Computed values

Calculations on a surface In atom (bonded to 5 O, and to Cl of the adsorbate; 0.8 Å below the adsorbate-free surface's top heavy atom) beside reacted HfCl4 (split into Cl3Hf (on In and O) and Cl (on In)) on clean bixbyite In2O3(111) surface (adsorption density 0.56 nm⁻²) with r2SCAN on r2SCAN+rVV10 geometries (remark: other products may be lower) yield a ground-state q_Bader(In) of 1.90 e and an In Bader charge (core-hole state, incl. hole charge) of 2.31 e.